Ga3FeN4 (P-43m, no. 215); PBEsol+SOC (remark: not the ground state; doubtful: it includes the strain energy of another functional's geometry); energy of mixing from GaN and FeN in the F-43m structure 212.1 meV/atom